Simulation summary

compound & space group & method & avg. NN distance at the Pb site (4 neighbors) [Å] \\
\hline
PbZn3Se2Te2 & Cm & HSE06 hybrid DFT & 2.945 \\